With PET-OMat-S (machine-learned potential), we obtain for neutral antisite Mn on the Si sublattice (Mn_Si) in CeMnSi (P4/nmm) (supercell size: 24 atoms, reference: pure elements) a defect formation energy of 2.15 eV.
Calculations on substitutional Cu on the Pt site (Cu_Pt) (site 2 of 4) in CaY3Pt8 (P3m1) (1/24 substitution) with SevenNet-0 (machine-learned potential) yield a substitution energy E_sub of 0.64 eV.
With GGA-PBEsol, we obtain for neutral antisite Co on the Ga sublattice (Co_Ga) (9-fold site) in Zr3Co2Ga4 (P-6) (calculated in a cell of 27 atoms) a D(E) averaged from about 0.4 eV below to about 0.4 eV above E_F of 0.691 states/eV per atom.
Calculations on a neutral Al vacancy (V_Al) (site 2 of 3) in Sr2MgAu3Al4 (P-4m2) (supercell size: 30 atoms, reference: pure elements) with GGA-PBEsol yield a defect formation energy of 1.67 eV.
With r²SCAN+SOC, we obtain for a neutral Ru vacancy (7-fold site) in La8Ru3Pt2 (P-1) (26-atom cell) a D(E) averaged from about 0.4 eV below to about 0.4 eV above E_F of 0.769 states/eV per atom.
With DFT-LDA, we obtain for the (001) surface of Ti3Ni2Si4 (C2/m) (20.4 Å film) (remark: doubtful: it includes the strain energy of another functional's geometry) a surface energy of 1.82 J m-2.
Calculations on Ca2BiF (P4/nmm) with GGA-PBEsol yield a ΔH_f of -2.00 eV per atom.
With HSE, we obtain for substitutional La on the Ti site (La_Ti) in titanium dioxide-II (Pbcn) (1/8 substitution) a substitution energy E_sub of 3.21 eV.
Calculations on neutral antisite Cr on the Hf sublattice (Cr_Hf) in HfTiCr4 (F-43m) (calculated in a cell of 24 atoms) with GGA-PBEsol yield a D(E) averaged from about 0.4 eV below to about 0.4 eV above E_F of 0.775 states/eV per atom.
Calculations on CaIrP (P213) with r²SCAN yield a ΔH_f of -1.13 eV per atom.
With r²SCAN, we obtain for Ti4CrCN4 (C2/m) (remark: not the ground state) a D(E) averaged from about 0.4 eV below to about 0.4 eV above E_F of 0.375 states/eV per atom, a DOS spin polarization near E_F of 8.06 % and a largest on-site spin moment of 2.509 μB.
Calculations on Cd substituting for Hg (4-fold site) in Rb5Hg19 (I4/m) (1 in 19) with r²SCAN yield a substitution energy E_sub of 0.28 eV.